Computed values

Formula, Symmetry, Case, Theory, Remark, Result
La5Ru2, "P-1, no. 2", "Ir atom occupying a Ru lattice site, 1 out of 8", HSE06, -, density of states within about 0.4 eV of the Fermi level 0.753 states/eV per atom
LaSc2Ga2, "I4/mmm, no. 139", "Ta atom occupying a Sc lattice site, 1 out of 10", PBEsol, -, density of states within about 0.4 eV of the Fermi level 1.018 states/eV per atom
Mg2LaAg, "F-43m, no. 216", "Al atom occupying a Mg lattice site (next to 4 Ag and 4 Mg), 1 out of 16", HISS, -, density of states within about 0.4 eV of the Fermi level 0.433 states/eV per atom
Cu3Au-type PtCu3, -, "Nb atom occupying a Pt lattice site, 1 out of 8", r²SCAN, "doubtful: the average over energy may be far from the value at the Fermi level itself, and can even change the other way", density of states within about 0.4 eV of the Fermi level 0.446 states/eV per atom
Fe3Pd13, "Amm2, no. 38", -, HSE06, -, density of states within about 0.4 eV of the Fermi level 0.421 states/eV per atom; spin polarisation near the Fermi level -51.91 %; largest spin moment on one atom 3.826 μB
IrAl3, "Pnma, no. 62", -, BEEF-vdW, -, density of states within about 0.4 eV of the Fermi level 0.261 states/eV per atom
Ti3Te, "Pm-3n, no. 223", "neutral Ti on the Te site, 32-atom supercell", r2SCAN+SOC, -, density of states within about 0.4 eV of the Fermi level 1.321 states/eV per atom
Ba2AuTe2F2, "P-4m2, no. 115", "neutral Ba vacancy defect, 28-atom supercell", mBEEF, -, density of states within about 0.4 eV of the Fermi level 0.475 states/eV per atom
SrPd4In, "F-43m, no. 216", -, LDA, -, density of states within about 0.4 eV of the Fermi level 0.454 states/eV per atom
rock salt CrN, "Fm-3m, no. 225", "Zn atom occupying a Cr lattice site, 1 out of 16", SCAN+rVV10, not the ground state, density of states within about 0.4 eV of the Fermi level 0.406 states/eV per atom; spin polarisation near the Fermi level 89.05 %; net spin moment of the cell 43.79 μB; largest spin moment on one atom 2.808 μB
CaLa2CSn, "P4/mmm, no. 123", "neutral Sn vacancy defect, 30-atom supercell", r2SCAN+SOC, -, density of states within about 0.4 eV of the Fermi level 0.388 states/eV per atom
CrRhNi6, "P-6m2, no. 187", "Pd atom occupying a Ni lattice site (site 1 of 2), 1 out of 18", PBEsol, -, density of states within about 0.4 eV of the Fermi level 1.696 states/eV per atom; spin polarisation near the Fermi level 14.37 %; net spin moment of the cell 9.186 μB; largest spin moment on one atom 1.905 μB